{"formula": "Y2Sb", "sg": "I4/mmm", "xc": "r2SCAN+rVV10", "reflectance (450 nm) [%]": 40, "reflectance (550 nm) [%]": 33, "reflectance (633 nm) [%]": 35, "reflectance (650 nm) [%]": 36}
{"formula": "Ca2Cu3GaAl4", "sg": "P-4m2", "xc": "r2SCAN", "reflectance (450 nm) [%]": 51, "reflectance (550 nm) [%]": 59, "reflectance (633 nm) [%]": 63, "reflectance (650 nm) [%]": 63}
{"formula": "LaAsO", "sg": "P21/m", "xc": "r2SCAN", "reflectance (450 nm) [%]": 28, "reflectance (550 nm) [%]": 21, "reflectance (633 nm) [%]": 18, "reflectance (650 nm) [%]": 19}
{"formula": "Ca2GaGe3", "sg": "Fmmm", "xc": "r2SCAN", "reflectance (450 nm) [%]": 50, "reflectance (550 nm) [%]": 45, "reflectance (633 nm) [%]": 43, "reflectance (650 nm) [%]": 44}